Calculated properties

With r2SCAN shifted to the HSE06 gap, we obtain for Ca2HfO4 (Pbam) an index of refraction along a at a wavelength of 589 nm of 1.91, a refractive index nb at 589 nm of 1.91 and a refractive index n in the crystallographic c direction at λ = 589 nm of 1.95. Calculations on Pb2CdI6 (P-31m, #162) with r2SCAN+rVV10 shifted to the HSE06 gap yield a n(E ⊥ c) at 589 nm of 2.59 and a refractive index n in the crystallographic c direction at λ = 589 nm of 2.50. With r2SCAN shifted to the HSE06 gap with spin–orbit coupling, we obtain for K4HgBi2 (R-3m, #166) a n(E ⊥ c) at 589 nm of 2.45 and a refractive index n in the crystallographic c direction at λ = 589 nm of 4.17. With r2SCAN shifted to the HSE06 gap, we obtain for Gd2Si2O7 (P-1, #2) a principal refractive index at 589 nm (axis inclined 36° to c) of 1.77, a refractive index for 589 nm light polarised at an angle of 19° to the b-axis of 1.78 and an index of refraction at 589 nm along a principal axis tilted 37° from a of 1.80. Calculations on CuInSiS4 (I-4, #82) with r2SCAN shifted to the HSE06 gap yield a n(E ⊥ c) at 589 nm of 2.59 and a refractive index n in the crystallographic c direction at λ = 589 nm of 2.52. With r2SCAN+rVV10 shifted to the HSE06 gap, we obtain for SrGdAgTe3 (Cmcm) an index of refraction along a at a wavelength of 589 nm of 3.33, a refractive index nb at 589 nm of 3.37 and a refractive index n in the crystallographic c direction at λ = 589 nm of 3.41. With r2SCAN+rVV10 shifted to the HSE06 gap, we obtain for Rb3K2CuSb2 (R-3m, #166) a n(E ⊥ c) at 589 nm of 2.84 and a refractive index n in the crystallographic c direction at λ = 589 nm of 3.67. With r2SCAN+U shifted to the HSE06 gap, we obtain for CrTa2O5N (Pc, #7) an index of refraction at 589 nm along a principal axis tilted 19° from a of 2.40, a refractive index nb at 589 nm of 2.43 and a principal refractive index at 589 nm (axis inclined 46° to c) of 2.55. Calculations on PbS (P63/mmc) with r2SCAN+rVV10 shifted to the HSE06 gap yield a n(E ⊥ c) at 589 nm of 4.23 and a refractive index n in the crystallographic c direction at λ = 589 nm of 4.47. As measured, PbS (Fm-3m) has a refractive index of 4.29 (at 619.9 nm) and a refractive index of 4.3 (at 632 nm, 298 K). Calculations on SiO2 (Cmce, #64) with r2SCAN shifted to the HSE06 gap yield an index of refraction along a at a wavelength of 589 nm of 1.40, a refractive index nb at 589 nm of 1.41 and a refractive index n in the crystallographic c direction at λ = 589 nm of 1.41. Measurements on SiO2 (quartz, P3121) find a refractive index of 1.544 (at 589 nm, in the basal plane, rose quartz). Measurements on SiO2 (α, P3121) find a refractive index of 1.544 (along c, n_infinity, electronic long-wavelength limit). With r2SCAN shifted to the HSE06 gap, we obtain for Zr2ON2 (P1) a refractive index for 589 nm light polarised at an angle of 49° to the b-axis of 2.67, an index of refraction at 589 nm along a principal axis tilted 34° from a of 2.71 and a refractive index at 589 nm nearly normal to the ac plane of 2.72. Calculations on Na3Ca2NbO6 (Fddd, #70) with r2SCAN shifted to the HSE06 gap yield an index of refraction along a at a wavelength of 589 nm of 1.88, a refractive index nb at 589 nm of 1.90 and a refractive index n in the crystallographic c direction at λ = 589 nm of 1.91. Calculations on Cs2KAg3As2 (R-3m) with r2SCAN+rVV10 shifted to the HSE06 gap yield a n(E ⊥ c) at 589 nm of 3.32 and a refractive index n in the crystallographic c direction at λ = 589 nm of 3.10. With r2SCAN shifted to the HSE06 gap, we obtain for Gd2NF3 (Ibam, #72) an index of refraction along a at a wavelength of 589 nm of 1.91, a refractive index nb at 589 nm of 1.89 and a refractive index n in the crystallographic c direction at λ = 589 nm of 1.96. With r2SCAN shifted to the HSE06 gap, we obtain for Ac2HgO4 (C2/m, #12) a refractive index nb at 589 nm of 1.99, an index of refraction at 589 nm along a principal axis tilted 58° from a of 1.99 and a principal refractive index at 589 nm (axis inclined 29° to c) of 2.14. With r2SCAN shifted to the HSE06 gap, we obtain for K2BaS12O12 (P2/c, #13) a refractive index along a* (λ = 589 nm) of 1.80, a refractive index nb at 589 nm of 1.80 and a refractive index n in the crystallographic c direction at λ = 589 nm of 1.96. Calculations on SnGe2Se3 (P21/m) with r2SCAN+rVV10 shifted to the HSE06 gap yield a principal refractive index at 589 nm (axis inclined 22° to c) of 4.56, an index of refraction at 589 nm along a principal axis tilted 30° from a of 5.25 and a refractive index nb at 589 nm of 5.65. With r2SCAN shifted to the HSE06 gap, we obtain for La2Tc2O9 (P-1, #2) an index of refraction at 589 nm along a principal axis tilted 35° from a of 1.45, a refractive index for 589 nm light polarised at an angle of 42° to the b-axis of 2.20 and a principal refractive index at 589 nm (axis inclined 29° to c) of 2.43. Calculations on Ag2Zn2Mo3O12 (P1, #1) with r2SCAN shifted to the HSE06 gap yield a principal refractive index at 589 nm (axis inclined 38° to c) of 2.13, an index of refraction at 589 nm along a principal axis tilted 26° from a of 2.15 and a refractive index for 589 nm light polarised at an angle of 23° to the b-axis of 2.17. Calculations on Li3Ca2IrO6 (C2/m, #12) with r2SCAN shifted to the HSE06 gap yield an index of refraction at 589 nm along a principal axis tilted 36° from a of 0.83, a refractive index for 589 nm light polarised at an angle of 44° to the b-axis of 1.36 and a refractive index for 589 nm light polarised at an angle of 46° to the b-axis of 1.67. Calculations on K3CdH5 (I4/mcm) with r2SCAN shifted to the HSE06 gap yield a n(E ⊥ c) at 589 nm of 1.73 and a refractive index n in the crystallographic c direction at λ = 589 nm of 1.76. Calculations on LiPO3 (P21/c, #14) with r2SCAN shifted to the HSE06 gap yield a refractive index nb at 589 nm of 1.53, a principal refractive index at 589 nm (axis inclined 5° to c) of 1.54 and an index of refraction at 589 nm approximately perpendicular to the bc-plane of 1.55. Calculations on WOF3 (C2/m, #12) with r2SCAN+U+rVV10 shifted to the HSE06 gap yield a principal refractive index at 589 nm (axis inclined 30° to c) of 1.36, an index of refraction at 589 nm along a principal axis tilted 30° from a of 1.85 and a refractive index for 589 nm light polarised at an angle of 4° to the b-axis of 1.87. Calculations on GdCm(PO4)2 (I-4m2, #119) with r2SCAN shifted to the HSE06 gap yield a n(E ⊥ c) at 589 nm of 1.70 and a refractive index n in the crystallographic c direction at λ = 589 nm of 1.76.